First-principles data

Formula & Case & Method & Remark & net spin moment inside the atomic spheres of the SF$_{2}$ at 24.39 fs [μB] & net spin moment inside the atomic spheres of the SF$_{2}$ at 83.23 fs [μB] & net spin moment inside the atomic spheres of the SF$_{2}$ at 151.88 fs [μB] & net spin moment inside the atomic spheres of the SF$_{2}$ at 204.19 fs [μB] \\
\hline
monolayer of MoS2, then modified (added F: 1.4 per nm²) & recoil ejection of SF2 from the surface, kick along the outward normal to the group SF2 as a whole, which has 3 S-Mo bonds to the surface and whose S lies 1.35 Å below the highest atom, 1.40 nm² cell at 0 K, one trajectory after a recoil of 2.554 eV & r2SCAN molecular dynamics & may be off, as the trajectory didn't conserve energy well & 0.00 & 0.02 & 0.00 & 0.00 \\